Calculated properties

an adlayer of iPr-dad on Al/Co-terminated CoAl(110), 1.6 nm² cell, iPr-dad: 1,4-diisopropyl-1,4-diazabutadiene by optB88-vdW//rev-vdW-DF2 (remark: not checked against measurements) -> mean adsorption energy per adsorbate (negative if bound) (0.6 per nm²) -3.07 eV, mean adsorption energy per adsorbate (negative if bound) (1.3 per nm²) -3.15 eV, mean adsorption energy per adsorbate (negative if bound) (1.9 per nm²) -2.78 eV
a-In–Ga–Zn–O with cation ratio In:Ga:Zn = 2:2:1, O atom (bonded to 1 In, 1 Ga and 3 Zn; to 1 Ga and 2 Zn without the defect; 2.56 Å from the defect) at interstitial H (charge -1; as H on metal; nearest metals Zn at 1.7 Å, Ga at 1.7 Å, Ga at 3.1 Å, Ga at 3.4 Å and Zn at 3.5 Å) by DFT (r2SCAN) (remark: such values missed their lab check; a learned potential made the glass; usually not the lowest form at this charge) -> quadrupole coupling C_Q of ¹⁷O 1.88 MHz, field-gradient asymmetry η 0.46
second transition state in the aqueous cleavage of the Ge-F bond of Ge(OH)3-F by acid hydrolysis with H3O⁺, 3 further explicit waters, etchant at 1 mol/L, associative path; at this point: Ge-F breaks and 2 H transfers by B3LYP-D4/C-PCM -> Ge-F distance (bond to the leaving group) 2.280 Å, magnitude of the imaginary frequency 170 cm-1
elementary step CH3CCH2* + * → CH2CCH2* + H* on Co(0001) by rev-vdW-DF2 -> C-H distance in the transition state (breaking bond) 1.57 Å, magnitude of the transition state's imaginary frequency (rigid slab) 961 cm-1, net Bader charge on the adsorbate in the transition state -0.61 e, zero-point correction to the forward barrier -0.14 eV
surface-bound SiH3Cl on silicon-terminated Mo3Si(110) by rev-vdW-DF2 (remark: this method missed its lab check) -> adsorption energy (negative if bound) -1.57 eV, formation energy (against SiH4(g), HCl(g) and H2(g)) -2.33 eV
cobalt silicide CoSi (space group P213), substrate-free layer, 1.31 nm thick, parallel to the (100) plane, slab of 24 atomic layers ending in Co/Si on each side, both truncated 0.87 Å above the next Co/Si plane, 300 K, current flow along the in-plane <100> axis of higher conductance, resolved by atomic-sphere projection by DFT (r2SCAN) (remark: magnetic here, unlike the bulk, perhaps spuriously; functionals differ widely on its moments) -> share of the ballistic conductance (layer 7 from the top, Si) 0.6 %, share of the ballistic conductance (layer 8 from the top, Co) 8.7 %, share of the ballistic conductance (layer 9 from the top, Co) 7.2 %, share of the ballistic conductance (layer 10 from the top, Si) 0.4 %, share of the ballistic conductance (layer 11 from the top, Si) 0.4 %, share of the ballistic conductance (layer 12 from the top, Co) 4.6 %
appearance of O⁺ from gaseous FSO3H under electron impact (co-products: HOSFO + 2 e⁻), parent molecule: fluorosulfonic acid by PBE0-D3(BJ)//ωB97X-D3(BJ) (remark: not checked against measurements) -> thermochemical threshold energy at 0 K 18.16 eV
gas-phase dissociation InMeF(dmp)⁻ (rearranged) → InMe(dmp) + F⁻, dmp: 3-dimethylaminopropyl by ωB97M-V//ωB97X-D3(BJ) (remark: not checked against measurements; the ion is at best metastable; a dipole-bound anion wouldn't show in this basis) -> dissociation energy at 0 K 2.00 eV
yttrium aluminum nitride YAl3N4 (space group Cm), tin on the aluminum site, ordered compound, not a random alloy, Wyckoff site 2a, 4 × N at d_avg = 1.96 Å by DFT (r2SCAN) (remark: this charge state isn't settled) -> distance from the Sn atom to its nearest neighbour, N (charge 0) 2.13 Å, displacement of the Sn atom from the lattice site (charge 0) 0.08 Å, distance from the Sn atom to its nearest neighbour, N (charge -1) 2.18 Å, displacement of the Sn atom from the lattice site (charge -1) 0.15 Å
I(ads) as an atomic adsorbate on Al-terminated Al3Ta(110) by optB88-vdW//rev-vdW-DF2 (remark: the same calculation in rev-vdW-DF2 missed its lab check on binding energies) -> harmonic free energy of adsorption at 10 Pa (200 °C) -1.93 eV, harmonic free energy of adsorption at 10 Pa (300 °C) -1.73 eV, harmonic free energy of adsorption at 10 Pa (400 °C) -1.53 eV
Cu at the Σ3 (112)[1-10] twin (coherent, symmetric tilt) in bcc Mo, Mo-site substitution, solute areal density 1.37 nm⁻² by LAK + Landauer transport (remark: the same calculation in r2SCAN missed its lab check on pure metals' clean boundaries; may not be converged) -> specific resistance added to the clean boundary's 0.070 fΩ m², specific resistance 0.747 fΩ m², mean electron reflection probability 46.3 %, Landauer conductance per area 0.6197 ×10¹⁵ S/m²
a-InGaO (In:Ga = 1:5), O atom (bonded to 4 Ga at 1.86 to 2.17 Å), non-defective cell, melt-quench realization 1 by LAK on r²SCAN geometries (remark: such values missed their lab check; a learned potential made the glass) -> quadrupole coupling C_Q of ¹⁷O -2.81 MHz
a-In–Ga–Zn–O with cation ratio In:Ga:Zn = 1:1:4, Zn atom (bonded to 4 O; 3.95 Å from the defect) at an O vacancy holding one H (charge +1; as H on metal; the missing O was bonded to 1 In, 1 Ga and 1 Zn; nearest metals In at 1.8 Å, Zn at 2.5 Å, Ga at 2.6 Å, In at 3.2 Å and Zn at 3.4 Å) by DFT (r2SCAN) (remark: such values missed their lab check; a learned potential made the glass) -> quadrupole coupling C_Q of ⁶⁷Zn 11.4 MHz, field-gradient asymmetry η 0.82
isolated neutral K–Sc atom pair, lowest state identified, negative values mean the scandium end is negative by scalar-relativistic r²SCAN -> dipole moment (0.2 Å apart) -1.27 D, dipole moment (0.25 Å apart) -0.56 D, dipole moment (0.3 Å apart) -1.68 D, dipole moment (0.35 Å apart) -2.00 D, dipole moment (0.4 Å apart) 1.01 D, dipole moment (0.45 Å apart) 2.57 D
InGaZnO4 (amorphous, quench rate = 3 K/ps), O atom (bonded to 1 In, 1 Ga and 1 Zn; 2.75 Å from the defect) at interstitial H (charge -1; as H on metal; nearest metals Zn at 1.7 Å, In at 1.8 Å, In at 2.8 Å, Ga at 3.3 Å and Zn at 3.5 Å) by HSE06 on r²SCAN geometries (remark: such values missed their lab check; a learned potential made the glass; usually not the lowest form at this charge) -> quadrupole coupling C_Q of ¹⁷O 5.50 MHz
beta-Si3N4, oxygen in an interstitial position, -2 charge state, 1 × 10²⁰ defects per cm³, excluding scattering by free carriers, isotropic average by HSE06 (partly with r²SCAN force constants) + T-matrix and Boltzmann transport (remark: the same calculation in r2SCAN missed its lab check on dopants that give free carriers; the defect's scattering is probably a little low; this method makes the pure crystal's conductivity far too high) -> added thermal resistivity at 300 K 4.0 m K/kW
nickel silicide NiSi2 (space group Fm-3m), slip by 1/2[1-10] on the (111) plane, glide-plane interlayer distance 1.58 Å, biaxially stretched by 2% parallel to the slip plane by LDA on r²SCAN geometries (remark: not checked against measurements) -> unstable stacking fault energy (relaxed only along the normal) 1191 mJ/m²
the reaction SiClF* → SiF* + Cl* on Si-terminated IrSi(011) (axes b < a < c) by RPBE//rev-vdW-DF2 (remark: not checked against measurements) -> reaction energy (each species adsorbed separately) -0.12 eV
fcc Rh(111) / Mo-terminated A15 Mo3Al(001) junction, bottom-to-top order, 15:4 surface-cell match, maximum strain 2.1%, 14° twist between close-packed rows of successive crystals by LAK + Landauer transport (remark: the same calculation in r2SCAN missed its lab check on sharp joins of pure metals; an idealized interface) -> specific resistance 1.78 fΩ m², mean electron reflection probability (incident from the lower Rh) 84.5 %, mean electron reflection probability (incident from the upper Mo3Al) 37.8 %, Landauer conductance per area 0.3428 ×10¹⁵ S/m²
hydroxylated (-111) face of monoclinic-phase ZrO2 bearing 4.5 bridging OH groups per square nanometer, surface Zr atom (bonded to 6 O, and to Cl of the adsorbate; 1.6 Å below the adsorbate-free surface's top heavy atom; one of 2 alike) beside reacted SiHCl3 (split into Cl2HSi (on O and Zr) and Cl (on Zr)), adsorbed at an areal density of 0.75/nm² by HSE06 ΔSCF on r²SCAN+rVV10 geometries (remark: its lab check passed, but had no case like this; other products may be lower; less sure for a transition metal in a compound) -> core-level Zr 3d5/2 binding-energy shift (relative to the substrate's own line) 0.17 eV
BH3 adsorbed on bare C54-TiSi2(001), coverage 0.64 per nm², intact by RPBE (remark: the thin slab distorts; the surface is metastable, as it has a lower form; a bond of the surface opens) -> shortest bond from adsorbate B to surface Si 2.03 Å
gallium nitride GaN, nitrogen–boron complex (N_i–B_Ga), charge 0, spin 1/2, about Cs symmetry, nucleus: Ga with 4 N at 1.91 to 1.95 Å, 3.64 Å from the atom with the most spin, mean of 2 alike by hybrid DFT (HSE06) (remark: the isotropic part lacks core polarization) -> isotropic ⁶⁹Ga hyperfine coupling a 12.4 MHz, axial ⁶⁹Ga hyperfine coupling b (A∥ = a + 2b) 1.08 MHz
a-GaZnO (Ga:Zn = 5:1), Ga atom (bonded to 5 O; 3.40 Å from the defect) at an O vacancy holding one H (charge +1; as H on metal; the missing O was bonded to 2 Ga and 1 Zn; nearest metals Ga at 1.9 Å, Ga at 2.0 Å, Ga at 3.2 Å, Ga at 3.3 Å and Zn at 3.5 Å) by HSE06 on r²SCAN geometries (remark: such values missed their lab check; a learned potential made the glass) -> quadrupole coupling C_Q of ⁷¹Ga 13.0 MHz
anatase TiO2, nitrogen on the oxygen site, charge +2, spin 1/2, about Cs symmetry, nucleus: Ti with 5 O at 1.84 to 1.96 Å and 1 N at 2.08 Å, 2.08 Å from the atom with the most spin by r²SCAN on HSE06 geometries (remark: this charge is never the stable one) -> quadrupole coupling eQVzz/h of ⁴⁷Ti 34.5 MHz, net spin on the atom (in its Voronoi cell) -0.008 electrons